Computed values

Compound, Symmetry, System, Theory, Remark, Result, observed
Al3Cu4, I4/mmm, on the lattice of Ti3Cu4, MS-B86bl, -, density of states within about 0.2 eV of the Fermi level 0.187 states/eV per atom, -
monoclinic CoNbHfSi2, C2/m, "biaxially strained by +3% in the (010) plane, cell otherwise fixed", HSE06 hybrid DFT, -, "density of states within about 0.2 eV of the Fermi level 0.394 states/eV per atom; energy relative to the unstrained cell 34.99 meV/atom; mean in-plane stress, positive in tension 11.78 GPa", -
trigonal InPd3NiSb, P3m1, -, DFT (PBEsol), -, density of states within about 0.2 eV of the Fermi level 0.555 states/eV per atom, -
hexagonal Ru3V, P6_3/mmc, "[0001], [11-20] shear strain component = +3.6%", HSE06 hybrid DFT, -, density of states within about 0.2 eV of the Fermi level 1.035 states/eV per atom, -
triclinic Ga2Ag5, P-1, -, SG4, -, density of states within about 0.2 eV of the Fermi level 0.269 states/eV per atom, -
monoclinic Fe2HfYCGe2, Cm, at 7.5 GPa, r2SCAN meta-GGA, -, density of states within about 0.2 eV of the Fermi level 0.451 states/eV per atom, -
tetragonal Ni3Co, P4/nmm, -, PBEsol+SOC, -, "density of states within about 0.2 eV of the Fermi level 1.386 states/eV per atom; largest spin moment on one atom 1.624 μB; largest orbital moment on one atom, in size 0.072 μB", "Ni3Co (Fm-3m): ordered moment = 1.9 μB (for Co, neutron diffraction)"
tetragonal SnPt2SrGe, P4/nmm, -, DFT (PBEsol), -, density of states within about 0.2 eV of the Fermi level 0.458 states/eV per atom, -
monoclinic TiZrSc6O2, Cm, with the lattice vectors of Sc6HfZrO2, DFT-LDA, -, density of states within about 0.2 eV of the Fermi level 1.242 states/eV per atom, -
orthorhombic Mo3W2Ta3, Pmmm, "biaxial ε_∥ = +2%, (001) plane", revTPSS, -, density of states within about 0.2 eV of the Fermi level 0.534 states/eV per atom, -
Ni2Cu4Al, R3m, -, OFR2, -, density of states within about 0.2 eV of the Fermi level 0.636 states/eV per atom; largest spin moment on one atom 0.318 μB, -
trigonal TaZr5SiC3, P3m1, -, DFT-LDA, -, density of states within about 0.2 eV of the Fermi level 0.526 states/eV per atom, -
Y4Ag2ZnGa, R-3m, +1.12% shear strain between [1-100] and [11-20], HSE06 hybrid DFT, -, density of states within about 0.2 eV of the Fermi level 0.512 states/eV per atom; energy relative to the unstrained cell 0.306 meV/atom; shear stress 0.381 GPa, -
FeTe, P63/mmc, -, DFT (PBEsol), -, density of states within about 0.2 eV of the Fermi level 0.845 states/eV per atom; mean Fermi velocity 3.462 10⁵ m/s; spin polarisation near the Fermi level -6.06 %; largest spin moment on one atom 1.488 μB, FeTe (P4/nmm): ordered moment = 2 μB (for Fe)
C40 VSi2, P6_222, "biaxial ε_∥ = +0.5%, (11-20) plane", SCAN, -, density of states within about 0.2 eV of the Fermi level 0.556 states/eV per atom, -
tetragonal Rh2FeHf3, P4/mmm, -, HSE06 hybrid DFT, -, density of states within about 0.2 eV of the Fermi level 0.366 states/eV per atom; spin polarisation near the Fermi level 13.51 %; largest spin moment on one atom 2.111 μB, -
211 MAX phase AlTa2C, -, at 15 GPa, r2SCAN+SOC, -, density of states within about 0.2 eV of the Fermi level 0.288 states/eV per atom, -
orthorhombic GaV3C, Cmcm, at 3 GPa, DFT (PBEsol), -, density of states within about 0.2 eV of the Fermi level 0.606 states/eV per atom, -
tetragonal NiRhV2, P4/mmm, -, r2SCAN meta-GGA, -, density of states within about 0.2 eV of the Fermi level 1.096 states/eV per atom; mean Fermi velocity 3.315 10⁵ m/s, -
hexagonal Pd6ZnTa, P-6m2, -, DFT (PBEsol), -, density of states within about 0.2 eV of the Fermi level 0.276 states/eV per atom, -
cubic InCdLi2, Fm-3m, -, DFT (PBEsol), -, density of states within about 0.2 eV of the Fermi level 0.281 states/eV per atom; mean Fermi velocity 12.28 10⁵ m/s; shear modulus (Hill average) 22.94 GPa; Young's modulus (Hill average) 57.08 GPa; elastic constant C11 48.66 GPa; elastic constant C12 31.47 GPa, -
rhombohedral WCrF6, R-3, -, v2-sregTM, "doubtful: a missing or small moment may come from starting with too little spin, or none", density of states within about 0.2 eV of the Fermi level 0.940 states/eV per atom; spin polarisation near the Fermi level -27.76 %; largest spin moment on one atom 3.430 μB, -
orthorhombic CuNi2Ca2, Immm, -, AM05, -, density of states within about 0.2 eV of the Fermi level 0.491 states/eV per atom, -
rhombohedral CuCo2Sc4, R-3m, -, DFT-LDA, -, density of states within about 0.2 eV of the Fermi level 0.745 states/eV per atom, -
tetragonal Ti3NbP2, I4mm, -, MS-PBEl, "doubtful: the average over energy may be far from the value at the Fermi level itself, and can even change the other way", density of states within about 0.2 eV of the Fermi level 0.574 states/eV per atom, -
hexagonal AlSb, P6_3/mmc, -, HSE06 hybrid DFT, -, density of states within about 0.2 eV of the Fermi level 0.300 states/eV per atom; mean Fermi velocity 8.433 10⁵ m/s, -
trigonal Fe6O, P-31m, -, DFT-LDA, -, density of states within about 0.2 eV of the Fermi level 1.137 states/eV per atom; spin polarisation near the Fermi level -48.61 %; largest spin moment on one atom 2.660 μB, -
tetragonal Sn2Cu2Y, P4/nmm, "biaxial ε_∥ = -1%, (001) plane", r2SCAN meta-GGA, -, "density of states within about 0.2 eV of the Fermi level 0.317 states/eV per atom; energy relative to the unstrained cell 1.697 meV/atom; mean in-plane stress, positive in tension -1.316 GPa", -
monoclinic MoNb3As6, Cm, -, HSE06 hybrid DFT, -, density of states within about 0.2 eV of the Fermi level 0.268 states/eV per atom, -
trigonal Ni3Co5Fe2, P3m1, with the lattice vectors of Ru2Co5Ni3, r2SCAN meta-GGA, -, density of states within about 0.2 eV of the Fermi level 0.856 states/eV per atom; spin polarisation near the Fermi level -68.55 %; largest spin moment on one atom 2.878 μB, -
PtNi2CuRu4, P4mm, -, vdW-DF-cx, -, density of states within about 0.2 eV of the Fermi level 1.267 states/eV per atom, -
orthorhombic SnInAl2Cu2Sc2, Cmmm, -, mBEEF, -, density of states within about 0.2 eV of the Fermi level 0.436 states/eV per atom, -